DFT results

At the HSE12s level, a sheet of PbMn2I6 in C2/m (1 layer) shows a maximum local spin moment of 4.769 μB.
According to LDA, CrOF3 in P41 has a maximum local spin moment of 0.949 μB.
At the HISS level, the (101) surface of Cu2CoBr4 in I-42m (9.9 Å film) shows a maximum local spin moment of 2.692 μB.
At the HSE06 level, IrIn2BiO8 in Cmmm (remark: not the ground state) shows a maximum local spin moment of 1.012 μB.
At the PBEsol+SOC level, a neutral H vacancy in BaHSI in P63mc (32-atom cell) (remark: doubtful: differences from other cells or methods may come from unequal k-meshes, smearings or other settings) shows a maximum local spin moment of 0.446 μB.
At the r2SCANh level, a neutral F vacancy (site 1 of 4) in Ge2OF4 in Cc (28-atom cell) (remark: doubtful: the result may have an error that comes from the set-up or the analysis) shows a maximum local spin moment of 0.149 μB.
At the r2SCAN level, Np2Se5 in P42/nmc (remark: doubtful: the k-mesh, or the interpolation on it, may be too coarse) shows a maximum local spin moment of 3.316 μB.
At the TASK level, a neutral I self-interstitial in I in P2/c (32-atom cell) shows a maximum local spin moment of 0.109 μB.
At the HSEsol level, a (100)-oriented surface of LaCo2AsN in Cmcm (5.6 Å film) shows a maximum local spin moment of 1.904 μB.
According to PBEsol+U, a (010)-oriented surface of Na2Li2NpO5 in Cm (4.5 Å film) has a maximum local spin moment of 0.984 μB.
According to HSE12s, a (001)-oriented surface of VSi2O6 in C2/c (5.0 Å film) has a maximum local spin moment of 0.841 μB.
At the WC level, LiNiF3 in R-3 shows a maximum local spin moment of 1.614 μB.